Simulation summary

With optB88-vdW//rev-vdW-DF2, we obtain for SiH<sub>2</sub>I<sub>2</sub>* → SiHI<sub>2</sub>* + H* on NiSi(111) (Ni/Si-terminated) with 0.6 nm⁻² of preadsorbed 1,4-diisopropyl-1,4-diazabutadiene (1.54 nm² cell, iPr-dad: 1,4-diisopropyl-1,4-diazabutadiene) (remark: not checked against measurements; an adsorbed state may be short-lived) a reaction energy with each species adsorbed separately of -0.18 eV.

With rev-vdW-DF2, we obtain for the elementary step CH<sub>3</sub>CH<sub>2</sub>CH<sub>2</sub>* + * → CH<sub>3</sub>CH<sub>2</sub>CH* + H* on Mo<sub>5</sub>Si<sub>3</sub>(110) with Si termination (remark: not checked against measurements) a reaction energy with each species adsorbed separately of -0.09 eV.

With RPBE//rev-vdW-DF2, we obtain for the reaction AlH(CH3)2* → Al(CH3)2* + H* on Al-terminated RuAl(100) precovered with 1.9 tmm per nm² (1.07 nm² cell, tmm: trimethylenemethane) (remark: this method puts whole depositions too far uphill) a reaction energy with each species adsorbed separately of 0.83 eV.

Calculations on the reaction SiBr2(CH3)2* → SiBr2CH3* + CH3* on W(110) with r2SCAN+rVV10//rev-vdW-DF2 (remark: not checked against measurements) yield a reaction energy with each species adsorbed separately of -1.83 eV.

Calculations on the reaction Hf(N(CH3)2)Cp(NH)* → HfCp(NH)* + N(CH3)2* on Hf/N-terminated HfN(100) with rev-vdW-DF2 (remark: this method puts whole depositions too far uphill) yield a reaction energy with each species adsorbed separately of 0.79 eV.

With optB88-vdW//rev-vdW-DF2, we obtain for the reaction Al(Me-amd)(CH3)* → Al(Me-amd)* + CH3* on Al-terminated Ni2Al3(10-11) (Me-amd: N,N'-dimethylacetamidinate) (remark: this method puts whole depositions too far uphill) a reaction energy with each species adsorbed separately of 0.29 eV.

With optB88-vdW//rev-vdW-DF2, we obtain for the step HCOOH* → COOH* + H* on p-cymene-precovered Ru(10-15) (0.6 p-cymene/nm²) (1.69 nm² cell, cymene: p-cymene) (remark: not checked against measurements; an adsorbed state may be short-lived; the search may have missed a lower arrangement of the layer) a reaction energy with each species adsorbed separately of -0.57 eV.

With r2SCAN+rVV10//rev-vdW-DF2, we obtain for the Si<sub>3</sub>H<sub>8</sub>* + F* → SiH<sub>3</sub>SiH<sub>2</sub>SiH<sub>2</sub>* + HF* step on the (110) facet of tetragonal-phase MoSi<sub>2</sub> with Mo/Si termination (remark: not checked against measurements; an adsorbate has partly split; a bond is so stretched that an adsorbate may be little more than its pieces) a reaction energy with each species adsorbed separately of 0.71 eV.

Calculations on the splitting of adsorbed CH<sub>3</sub> into adsorbed CH<sub>2</sub> and one hydrogen adatom on Si-terminated NbSi<sub>2</sub>(10-12) with silicon predeposited at an areal density of 11.7 atoms/nm² (in-plane cell area 1.53 nm²) with rev-vdW-DF2 (remark: not checked against measurements; the layer has a lower arrangement that the search missed) yield a reaction energy with each species adsorbed separately of -0.05 eV.

With r2SCAN+rVV10, we obtain for the etch step (*Ge)GeCl3 → *GeCl + GeCl2(g) (GeCl2 leaving; once the site has reacted with 2 HCl) on H/Ge(100)-(2×1) with H-Ge-Ge-H dimers (simulation cell of 1.28 nm²) (remark: not checked against measurements; may include the relief of strain in an etched pit) a ΔE<sub>rxn</sub> to the adsorbed (pre-desorption) products of 0.53 eV.

Calculations on the surface reaction CH<sub>3</sub>NH<sub>2</sub>* → CH<sub>3</sub>NH* + H* over η2-CuAl(001) (Al/Cu termination, b < c < a setting) with rev-vdW-DF2 (remark: not checked against measurements) yield a reaction energy with each species adsorbed separately of -0.21 eV.

Calculations on iodine loss from adsorbed CH<sub>3</sub>CH<sub>2</sub>I (CH<sub>3</sub>CH<sub>2</sub>I* → C<sub>2</sub>H<sub>5</sub>* + I*) on the Ir(111) slab carrying 1.9 preadsorbed C5H4Me groups per nm² (in-plane cell area 1.61 nm²) with RPBE//rev-vdW-DF2 (remark: not checked against measurements) yield a reaction energy with each species adsorbed separately of -0.94 eV.

With rev-vdW-DF2, we obtain for the decomposition of cyclo[C(CH<sub>3</sub>)(SiCl<sub>2</sub>)CHCHCHCH]* to (MeCp)* + SiCl<sub>2</sub>* over Sc/Si-terminated ScSi(010) (axis convention c < a < b) (remark: not checked against measurements) a reaction energy with each species adsorbed separately of -1.64 eV.

With rev-vdW-DF2 on r2SCAN+rVV10 geometries, we obtain for the reaction Si-O + HCl → Si-Cl + H-O of one molecule with one Si-O bond in amorphous Si<sub>30</sub>B<sub>8</sub>O<sub>72</sub> (borosilicate glass, 4 B : 15 Si) (local geometry of one 1.62 Å bond selected for an energetically low transition state: target Si linked to 4 O, outgoing O to 1 B and 1 Si at 136° relative to the reacting bond) (remark: the same calculation in r2SCAN+rVV10 missed its lab check on reaction energies; the glass is a bond-switching model) a reaction energy ΔE referenced to the isolated molecule and the bare glass, negative if favorable of 0.01 eV.

Calculations on the elementary step *Rh(hfac)(CO) → *Rh(CO) + *hfac over Rh(100) (hfac: hexafluoroacetylacetonate) with optB88-vdW//rev-vdW-DF2 (remark: this method puts whole depositions too far uphill) yield a reaction energy with each species adsorbed separately of 0.35 eV.

With r2SCAN+rVV10, we obtain for the etch step HF(g) → F (on 1 Al) + H (on 1 O) (HF splitting its H-F bond, starting over Al and O) on α-Al<sub>2</sub>O<sub>3</sub>(1-102) hydroxylated to 4.1 terminal OH and 4.1 bridging OH per nm² (simulation cell of 1.22 nm²) (remark: not checked against measurements) a ΔE<sub>rxn</sub> from isolated reactants to product of -2.23 eV.

With rev-vdW-DF2//r2SCAN+rVV10, we obtain for the ligand transfer F* + Al(NMe2)3 → NMe2* + AlF(NMe2)2, which hands NMe2 to the added Al atom (originally bonded to 5 F) on defective α-AlF<sub>3</sub>(01-12) surface with one AlF<sub>3</sub> added as an ad-unit (surface area of 1.92 nm² per cell) (remark: not checked against measurements; the product has a lower form) a reaction energy from the most strongly bound state found to the separated products of 2.60 eV.

Calculations on the reaction AlH(CH3)2* → AlH(CH3)* + CH3* on Al-terminated γ-TiAl(110) precovered with 3.7 CH3CH(CH3)O per nm² (in-plane cell area 1.37 nm²) with r2SCAN+rVV10//rev-vdW-DF2 (remark: this method puts whole depositions too far uphill; an adsorbed state may be short-lived; the layer rearranges into a higher form than its reference, and a lower one may exist; the search may have missed a lower arrangement of the layer; the slab's lower magnetic state isn't used) yield a reaction energy with each species adsorbed separately of -0.67 eV.

Calculations on the etch step (*Si)(*SiH)2SiH + Br(g) → (*Si)(*SiH)2Si• + HBr(g) (Br• taking H) on H-terminated Si(110) (one H per surface Si atom) (simulation cell of 1.25 nm²) with r2SCAN+rVV10 (remark: not checked against measurements; without the halogen atom's spin-orbit coupling) yield a reaction energy from separated reactants to separated products of -0.52 eV and an energy change on forming the adsorbed products from the separated reactants of -0.83 eV.

With rev-vdW-DF2//r2SCAN+rVV10, we obtain for the ligand transfer Cl* + Hhfac → hfac* + HCl, which hands hfac to a top Cu atom (originally bonded to 3 Cl) on CuCl(110) slab (surface area of 1.60 nm² per cell) (remark: not checked against measurements; the product has a lower form; the whole slab distorted, so it may not be the real surface) a reaction energy from the separated reactants to the separated products of 1.09 eV.

With optB88-vdW//rev-vdW-DF2, we obtain for the reaction Al(C2H5)3Br* + ZrBr3* → Al(C2H5)2Br* + Zr(C2H5)Br3* on Al-terminated D023-ZrAl3(110) (remark: this method puts whole depositions too far uphill) a reaction energy with each species adsorbed separately of -0.92 eV.

With rev-vdW-DF2 on r2SCAN+rVV10 geometries, we obtain for the reaction Se-Se + H2 → Se-H + H-Se of one molecule with one Se-Se bond in vitreous As<sub>2</sub>Se<sub>3</sub> (representative 2.36 Å Se–Se bond, attacked Se with 1 Se + 1 As neighbours, leaving Se with 1 Se + 1 As at 97° to the bond) (remark: the same calculation in r2SCAN+rVV10 missed its lab check on reaction energies; a learned potential made the glass) a reaction energy ΔE referenced to the isolated molecule and the bare glass, negative if favorable of 0.28 eV.

Calculations on the reaction O-H* + (O)2InMe* → (O)3In* + CH4 (later ligand exchange; following O-H* + InMe3 → O-InMe2* + CH4 and then O-H* + O-InMe2* → (O)2InMe* + CH4; the grafted In is bonded to three O of the surface) on bixbyite In<sub>2</sub>O<sub>3</sub>(111) ALD starting surface with 3.4 bridging hydroxyls (OH) per nm² (A = 1.78 nm² per surface cell) with HSE06-D3(BJ)//r2SCAN+rVV10 (remark: not checked against measurements) yield a ΔE<sub>rxn</sub> (separated products, best site found) of 2.84 eV.

Calculations on the ligand transfer Cl* + Zn(CH3)2 → CH3* + ZnCl(CH3), which hands CH3 to a top Hf atom (originally bonded to 4 O and 3 Cl) on chlorinated (-111)-oriented slab of monoclinic HfO<sub>2</sub> with 9.2 × 10¹⁴ chlorine atoms per cm² (surface area of 1.31 nm² per cell) with HSE06-D3(BJ)//r2SCAN+rVV10 (remark: not checked against measurements; a far lower form of the product probably exists; includes the strain of a crowded layer) yield an energy of the adsorbed product state with respect to the separated reactants of 0.38 eV.

With r2SCAN+rVV10, we obtain for the reaction O-H* + Zr(NEtMe)4 → O-Zr(NEtMe)3* + HNEtMe (first ligand exchange) on amorphous InGaZnO<sub>4</sub> surface with 6.9 OH groups per square nanometer (in-plane supercell area of 1.16 nm²) (remark: not checked against measurements; one patch of a glass that a learned potential made) a reaction energy ΔE at the best site sampled, with reactants and products at infinite separation of -2.46 eV.

With optB88-vdW//rev-vdW-DF2, we obtain for the elementary step CH<sub>3</sub>N* + * → CH<sub>3</sub>* + N* on NiAl(100) with Al termination (remark: not checked against measurements) a reaction energy with each species adsorbed separately of -0.91 eV.

With rev-vdW-DF2, we obtain for the reaction SiHI2* → SiHI* + I* on Si/Ti-terminated Ti5Si3(0001) (remark: not checked against measurements; the program warned about an electronic state) a reaction energy with each species adsorbed separately of -1.30 eV.

With r2SCAN+rVV10//rev-vdW-DF2, we obtain for SiH<sub>2</sub>I<sub>2</sub>* dissociation to SiHI<sub>2</sub>* and H* on C54-phase TiSi<sub>2</sub>(131) with mixed Si/Ti termination (indexed with a < b < c) (remark: not checked against measurements; an adsorbate has partly split) a reaction energy with each species adsorbed separately of -0.53 eV.

With ωB97M-V//r2SCAN+rVV10, we obtain for the reaction O-H* + O-Ni(acac)* → (O)2Ni* + Hacac (later ligand exchange; following O-H* + Ni(acac)2 → O-Ni(acac)* + Hacac; the grafted Ni is bonded to one O, one OH and one Si of the surface) on amorphous SiO<sub>2</sub> with a surface OH concentration of 4.1 per nm² (A = 1.45 nm² per surface cell) (remark: not checked against measurements; a structure isn't fully relaxed; one patch of a glass that a learned potential made) a ΔE<sub>rxn</sub> (separated products, best site found) of 2.10 eV.

Calculations on the surface step Al(CH<sub>3</sub>)<sub>3</sub>(ads) → Al(CH<sub>3</sub>)<sub>2</sub>(ads) + CH<sub>3</sub>(ads) on Al/Rh-terminated RhAl(110) with a preadsorbed CH<sub>2</sub>CHCH<sub>2</sub> coverage of 3.0 nm⁻² (in-plane cell area 1.01 nm²) with rev-vdW-DF2 (remark: this method puts whole depositions too far uphill) yield a reaction energy with each species adsorbed separately of -0.47 eV.

Calculations on the ligand transfer F* + Al(CH3)3 → CH3* + AlF(CH3)2, which hands CH3 to a top La atom (originally bonded to 9 F; already with 2 CH3 in place of as many F) on LaF3(0001) (1.33 nm² cell) with ωB97M-V//r2SCAN+rVV10 (remark: not checked against measurements; the ligand ends on another atom) yield a reaction energy from the separated reactants to the separated products of 0.83 eV and an E<sub>des</sub>(product) of 1.12 eV.

Calculations on the surface reaction SiH<sub>2</sub>Cl<sub>2</sub>* → SiH<sub>2</sub>Cl* + Cl* over PtSi(011), Si-terminated, axes b < a < c, with a preadsorbed F density of 5.1 per nm² (in-plane cell area 1.58 nm²) with r2SCAN+rVV10//rev-vdW-DF2 (remark: not checked against measurements; the surface itself rearranges; the layer rearranges into a higher form than its reference, and a lower one may exist) yield a reaction energy with each species adsorbed separately of 0.95 eV.